Calculated properties

At the PW6B95-D3(BJ)//ωB97X-D3(BJ) level, gaseous Pt(OH)F5 (remark: the singlet is spin-contaminated, so the true gap may be twice this; strong spin-orbit coupling is left out) shows an energy of the singlet relative to the triplet of 10.1 kJ/mol.